amorphous In-Zn mixed oxide with a molar In-to-Zn ratio of 1:2, Zn atom (bonded to 4 O; 3.70 Å from the defect) at an O vacancy holding one H (charge +1; as H on metal; the missing O was bonded to 2 In and 2 Zn; nearest metals Zn at 1.9 Å, In at 2.3 Å, Zn at 2.6 Å, In at 2.7 Å and Zn at 3.1 Å) by DFT-r2SCAN (remark: not checked against measurements; a learned potential made the glass; without the cell's charged background, about 0.2 eV higher per unit of positive charge; with the core hole its sign may differ) -> initial-state contribution to the Zn 1s binding energy shift from the average over Zn atoms in the defect-free film -0.04 eV, defect-induced initial-state shift in the Zn 1s binding energy of the same atom -0.02 eV